| formula | case | method | remark | result |
|---|---|---|---|---|
| amorphous indium gallium zinc oxide (In:Ga:Zn = 2:1:2 in atomic ratio) with interstitial hydrogen | mean across sites | HSE06 (relaxed in HSE06) + transition-state theory with r2SCAN prefactors | a learned potential made the glass; not checked against measurements; leaves out hops that are too fast for the theory, which lowers the mean | log10 of the lowest-barrier hop's rate per second (charge +1, the proton moves to another O, at 400 °C) 7.8 |
| interstitial O in amorphous Ga-Zn oxide (Ga:Zn = 1:5) | mean over sites | HSE06 + transition-state theory with r2SCAN prefactors | a learned potential made the glass; not checked against measurements; it may sooner change its charge at some sites; a lower hop is often missed | log10 of the lowest-barrier hop's rate per second (charge -2, the spare oxide ion moves on, at 100 °C) 3.0; log10 of the lowest-barrier hop's rate per second (charge -2, the spare oxide ion moves on, at 250 °C) 6.0; log10 of the lowest-barrier hop's rate per second (charge -2, the spare oxide ion moves on, at 400 °C) 7.6 |
| interstitially incorporated N2 molecule in amorphous indium-gallium oxide (In:Ga molar ratio of 2:1) | average over sites adjacent to voids | r2SCAN + transition-state theory | a learned potential made the glass; not checked against measurements; a lower hop is often missed; one hop doesn't show how mobile it is | log10 of the lowest-barrier hop's rate per second (charge 0, N2 moves to another place, at 100 °C) -16.4; log10 of the lowest-barrier hop's rate per second (charge 0, N2 moves to another place, at 250 °C) -8.1; log10 of the lowest-barrier hop's rate per second (charge 0, N2 moves to another place, at 400 °C) -3.5 |